First-principles data

- ErTaO4 [P2/c]: r²SCAN ΔEf -3.60 eV per atom
- CoNd2La (031) surface [#62], slab: large: RPBE RPBE ΔE_ads(*C) 1.18 eV, RPBE ΔE_ads(*O) -2.78 eV, ΔE_C* − ΔE_O* (RPBE) 3.963 eV
- TaLu12Sb3O28 [#12]: r2SCANh V/N 12.6 Å³/atom
- Hg5Cd3 [C2/m]: r2SCAN+rVV10 ΔEf 0.01 eV per atom
- Li2Au4In3 [C2/m], (100) surface, slab: large: the study of adsorption in BEEF-vdW (on RPBE's structures) σ_BEEF-vdW(ΔE_ads(Cl)) 0.26 eV
- RbAgBi2O4 [C2/m]: r²SCAN electron density-of-states effective mass 1.18 m₀, DOS effective mass md* for holes 2.36 m₀, ⟨mh*⟩ (r²SCAN) 1.73 m₀, smallest splitting between the lowest and next conduction bands near the conduction band minimum 0.70 eV, effective electron mass mn* in the direction of lowest mass 0.57 m₀, electron effective mass in the heaviest direction 0.97 m₀
- MgCu2SiTe3S (001) surface [#8]: r²SCAN (remark: may be polar) surface energy γ 0.66 J/m²
- akimotoite (MgSiO3) [R-3]: HSE06 magnetic moment 0.00 Bohr magnetons per atom